{"compound": "CoGePd2Sb7", "space_group": "P1, no. 1", "method": "HSE06 hybrid DFT", "remark": "doubtful: it includes the strain energy of another functional's geometry", "enthalpy of mixing ΔH_mix from the P-1 end members CoPd2Sb8 and CoPd2Ge8 [meV per atom]": 0.837}
{"compound": "CoGe5Pd2Sb3", "space_group": "P1, no. 1", "method": "PET-OMat-S (machine-learned potential)", "remark": "doubtful: the cell and its end members may not have kept one structure", "enthalpy of mixing ΔH_mix from the P-1 end members CoPd2Sb8 and CoPd2Ge8 [meV per atom]": 31.21}